DFT results

D8₈ Mn5Si3, double counting: fixed, bands: r2scan, kelvin: 600, wavelength: 5000 by r2SCAN+DMFT at 600 K with a fixed double counting -> Eg from paramagnetic DMFT optics 0.0 eV, reflectance at a wavelength of 5000 nm from dynamical mean-field theory 82 %, optical absorption coefficient α at λ = 5000 nm (DMFT) 24.5 per μm, conductivity spectral weight from 0 to 0.5 eV in DMFT, normalised to its band-theory value 106 %, share of incident solar energy absorbed by a flat surface in DMFT 47.5 %, T_vis of a 10 nm metal film from DMFT 31 % [lab value: Mn5Si3 (P63/mcm): band gap 0 eV (metallic, no gap)]
spinel CoFe2O4, u: 4.0, double counting: following, bands: pbesol, kelvin: 600, wavelength: 633 by PBEsol+DMFT at 600 K with U = 4 eV and no U on the anions -> Eg from paramagnetic DMFT optics 1.5 eV, reflectance at a wavelength of 633 nm from dynamical mean-field theory 21 %, optical absorption coefficient α at λ = 633 nm (DMFT) 11.5 per μm, E(α = 5 μm⁻¹) in DMFT (insulator) 1.7 eV, DMFT solar absorptance of an insulating film 200 nm thick 52 %
Mn2Fe3Al4 (I4/mmm), double counting: fixed, bands: r2scan, kelvin: 600, wavelength: 5000 by r2SCAN+DMFT at 600 K with a fixed double counting -> Eg from paramagnetic DMFT optics 0.0 eV, reflectance at a wavelength of 5000 nm from dynamical mean-field theory 85 %, optical absorption coefficient α at λ = 5000 nm (DMFT) 30.3 per μm, conductivity spectral weight from 0 to 0.5 eV in DMFT, normalised to its band-theory value 57 %, share of incident solar energy absorbed by a flat surface in DMFT 41.6 %, T_vis of a 10 nm metal film from DMFT 27 %
AlTi3N2 (P63/mmc), double counting: following, bands: r2scan, kelvin: 600, wavelength: 5000 by r2SCAN+DMFT at 600 K with no U on the anions -> Eg from paramagnetic DMFT optics 0.0 eV, reflectance at a wavelength of 5000 nm from dynamical mean-field theory 80 %, optical absorption coefficient α at λ = 5000 nm (DMFT) 21.9 per μm, conductivity spectral weight from 0 to 0.5 eV in DMFT, normalised to its band-theory value 97 %, share of incident solar energy absorbed by a flat surface in DMFT 41.2 %, T_vis of a 10 nm metal film from DMFT 24 %
Tb2FeCo2 (Cmce), double counting: fixed, bands: r2scan, kelvin: 600, wavelength: 5000 by r2SCAN+DMFT at 600 K with a fixed double counting (remark: 4f levels left out) -> Eg from paramagnetic DMFT optics 0.0 eV, reflectance at a wavelength of 5000 nm from dynamical mean-field theory 82 %, optical absorption coefficient α at λ = 5000 nm (DMFT) 26.5 per μm, conductivity spectral weight from 0 to 0.5 eV in DMFT, normalised to its band-theory value 97 %, share of incident solar energy absorbed by a flat surface in DMFT 37.2 %, T_vis of a 10 nm metal film from DMFT 19 %
Mn3Co4Ge (Im-3m), double counting: fixed, bands: r2scan, kelvin: 600, wavelength: 5000 by r2SCAN+DMFT at 600 K with a fixed double counting -> Eg from paramagnetic DMFT optics 0.0 eV, reflectance at a wavelength of 5000 nm from dynamical mean-field theory 81 %, optical absorption coefficient α at λ = 5000 nm (DMFT) 23.6 per μm, conductivity spectral weight from 0 to 0.5 eV in DMFT, normalised to its band-theory value 39 %, share of incident solar energy absorbed by a flat surface in DMFT 36.8 %, T_vis of a 10 nm metal film from DMFT 19 %
CoCr2Se4 (C2/m), double counting: fixed, bands: r2scan, kelvin: 600, wavelength: 5000 by r2SCAN+DMFT at 600 K with a fixed double counting and with a U on the anions (remark: as a metal, which may be false) -> Eg from paramagnetic DMFT optics 0.0 eV, reflectance at a wavelength of 5000 nm from dynamical mean-field theory 72 %, optical absorption coefficient α at λ = 5000 nm (DMFT) 15.8 per μm, conductivity spectral weight from 0 to 0.5 eV in DMFT, normalised to its band-theory value 52 %, fraction of incident solar energy absorbed by the flat metal surface in DMFT 59 %, T_vis of a 10 nm metal film from DMFT 38 %
Ni3AlO6 (P21/m), double counting: following, bands: r2scan, kelvin: 600, wavelength: 5000 by r2SCAN+DMFT at 600 K with no U on the anions (remark: as a metal, which may be false) -> Eg from paramagnetic DMFT optics 0.0 eV, share of incident solar energy absorbed by a flat surface in DMFT 74 %
FeSiB (C2/m), double counting: fixed, kelvin: 600, wavelength: 633 by r2SCAN+DMFT at 600 K with a fixed double counting -> Eg from paramagnetic DMFT optics 0.0 eV, reflectance at a wavelength of 633 nm from dynamical mean-field theory 48 %, optical absorption coefficient α at λ = 633 nm (DMFT) 46.4 per μm, conductivity spectral weight from 0 to 0.5 eV in DMFT, normalised to its band-theory value 74 %, fraction of incident solar energy absorbed by the flat metal surface in DMFT 53 %, T_vis of a 10 nm metal film from DMFT 23 %
AlTi4N3 (P63/mmc), double counting: following, bands: pbesol, kelvin: 600, wavelength: 5000 by PBEsol+DMFT at 600 K with no U on the anions -> Eg from paramagnetic DMFT optics 0.0 eV, reflectance at a wavelength of 5000 nm from dynamical mean-field theory 75 %, optical absorption coefficient α at λ = 5000 nm (DMFT) 17.2 per μm, conductivity spectral weight from 0 to 0.5 eV in DMFT, normalised to its band-theory value 107 %, fraction of incident solar energy absorbed by the flat metal surface in DMFT 39.7 %, T_vis of a 10 nm metal film from DMFT 29 % [lab value: AlTi4N3 (P63/mmc): band gap 0 eV (a metal, no gap)]
calcite-type FeBO3, j: 0.5, double counting: following, bands: pbesol, kelvin: 600, wavelength: 633 by PBEsol+DMFT at 600 K with J = 0.5 eV and no U on the anions -> Eg from paramagnetic DMFT optics 0.3 eV, reflectance at a wavelength of 633 nm from dynamical mean-field theory 23 %, optical absorption coefficient α at λ = 633 nm (DMFT) 17.5 per μm, E(α = 5 μm⁻¹) in DMFT (insulator) 0.9 eV, DMFT solar absorptance of an insulating film 200 nm thick 86 %
MnFeCo2 (Fm-3m), double counting: fixed, bands: r2scan, kelvin: 600, wavelength: 5000 by r2SCAN+DMFT at 600 K with a fixed double counting -> Eg from paramagnetic DMFT optics 0.0 eV, reflectance at a wavelength of 5000 nm from dynamical mean-field theory 85 %, optical absorption coefficient α at λ = 5000 nm (DMFT) 30.1 per μm, conductivity spectral weight from 0 to 0.5 eV in DMFT, normalised to its band-theory value 46 %, share of incident solar energy absorbed by a flat surface in DMFT 29.7 %, T_vis of a 10 nm metal film from DMFT 18 %